First-principles data

formula, space group, system, functional, remark, result, lab value
Th2Se5, Pbcn, -, perturbation theory (r²SCAN), -, ion-clamped dielectric constant passed to AMSET 19.4, -
ScPdSn, P-62m, -, r2SCAN, -, rigidity modulus 53 GPa; tensile modulus 137 GPa, -
CaGd4ON4, I4/m, -, r2SCAN, -, heat of formation -2.03 eV atom⁻¹, -
Ba2NiUO6, Fm-3m, -, "r²SCAN+U with the gap of HSE06, with independent particles", -, imaginary part of the film's refractive index at 193 nm 0.68; film RI at 193 nm 2.27, -
NaGd2Te3, C2/m, -, r2SCAN, -, heat of formation -1.56 eV atom⁻¹, -
Nb2Co3Ga, P63/mmc, -, "r²SCAN, harmonic", -, "highest phonon frequency calculated with r2SCAN 346 cm⁻¹; min. cell-doubling phonon freq. (r2SCAN, imaginary as negative) 54 cm⁻¹; r2SCAN ratio of the top to the bottom of the first phonon gap (1 if gapless) 1.04; CV per unit volume at 298 K (r²SCAN, harmonic) 2.799 MJ/(m³·K)", -
Ag3ScCl6, R-3, -, HSE06, -, net magnetic moment μ 0.00 μB per atom, -
Sc2SiO5, P-1, temperature: 300, r2SCAN, -, "κL,c(300 K) from DFT (r2SCAN) + phonon BTE 7.39 W/(m·K)", "Sc2SiO5 (monoclinic C2/c): thermal conductivity = 7.5 W/(m K) (single crystal, 303 K, undoped)"
CuGeAsSe, Pmn21, temperature: 300, Boltzmann equation in the hybrid HSE06, without scattering by electrons, average lattice thermal conductivity at 300 K (HSE06) 8.29 W/(m·K); smallest principal value of the HSE06 BTE lattice thermal conductivity tensor at 300 K 7.02 W/(m·K); anisotropy factor κ_lat(max)/κ_lat(min) at T = 300 K from the BTE with the HSE06 hybrid functional 1.35, -
CuIn2PS2, I-4m2, -, r2SCAN, -, calculated density 4.73 g/cm^3; energy relative to competing phases 16 meV per atom; cohesive energy of the solid 3.53 eV atom⁻¹, -
alpha-SrSiO3, -, -, Boltzmann equation in the hybrid HSE06, -, wave-like tunneling fraction of κL at 300 K from the Boltzmann transport equation with HSE06 15.15 %; anisotropy factor κ_lat(max)/κ_lat(min) at T = 300 K from the BTE with the HSE06 hybrid functional 1.40; smallest principal value of the HSE06 BTE lattice thermal conductivity tensor at 300 K 2.06 W/(m·K); mean fractional phonon linewidth ⟨Γ/ω⟩ at T = 300 K from HSE06 2.8 %; average lattice thermal conductivity at 300 K from the Boltzmann transport equation (HSE06) 2.36 W/(m·K), -
CdS2O3·2H2O, P21/c, -, r²SCAN+D4, -, calculated density 3.15 g/cm^3; energy relative to competing phases 40 meV per atom, -
CaY2Te4, C2/m, temperature: 300, Boltzmann equation in the hybrid HSE06, -, average lattice thermal conductivity at 300 K (HSE06) 2.66 W/(m·K); smallest principal value of the HSE06 BTE lattice thermal conductivity tensor at 300 K 1.64 W/(m·K); anisotropy factor κ_lat(max)/κ_lat(min) at T = 300 K from the BTE with the HSE06 hybrid functional 2.32; average phonon linewidth as a percentage of frequency at 300 K from a BTE calculation at the HSE06 level 1.45 %; wave-like tunneling fraction of κL at 300 K from the Boltzmann transport equation with HSE06 3.24 %, -
Rb4SnO4, P-1, -, r2SCAN, -, net magnetic moment μ 0.00 μB per atom, -
ThSi2-type YSi2, -, -, r2SCAN, -, rigidity modulus 20 GPa; tensile modulus 56 GPa, -
ScMgGa2, P4/mmm, -, r2SCAN, -, bulk modulus 74 GPa, -